Simulation summary

monoclinic ZrO2, zirconium-site gallium (Ga(Zr)), overall spin moment 1 μB when the defect charge is 0, 0 μB when it is -1; HISS (remark: the same atoms are lower as another defect; such values missed their lab check); Eem for electron capture at q = 0 (vertical, if radiative) 3.15 eV
HfZrO4 [Pc, monoclinic], oxygen-site carbon (C(O)), 2Hf+2Zr-coordinated O site (mean 2.19 Å), net spin polarization 1 μB in the -1 charge state and 0 μB in the -2 charge state; DD-r2SCAN (remark: one charge is never the lowest (negative U); the host also self-traps holes; such values missed their lab check); vertical photoluminescence energy for hole capture at charge -2 2.34 eV; vertical absorption energy for exciting a valence band electron to the defect at charge -1 4.44 eV
monoclinic HfO2 [P2_1/c, monoclinic], nitrogen-nitrogen pair (N(O)–N(O)), 3-fold Hf-coordinated O site (mean distance 2.08 Å) and 3-fold Hf-coordinated O site (mean distance 2.08 Å), total magnetic moment 2 μB for q = +2 and 1 μB for q = +1; HSE06 (remark: the spin is unsure; such energies were too low in their lab check); Eem for electron capture at q = +2 (vertical, if radiative) 1.96 eV; vertical optical ionization energy, electron to the conduction band, initial charge state +1 4.48 eV
β-Ga2O3, vacancy-hydrogen pair (Va(Ga)–H(i)), on Ga bonded to 4 O at 1.84 Å on average, magnetization 2 μB per cell at charge +2 and 1 μB per cell at charge +1; HSE06 (remark: the same atoms are lower as another defect; such energies were too low in their lab check); Eem for electron capture at q = +2 (vertical, if radiative) 0.49 eV